{"compound": "CsNiInF6", "space_group": "Imma", "method": "r2SCAN+U", "magnetic moment [μB/atom]": 0.00}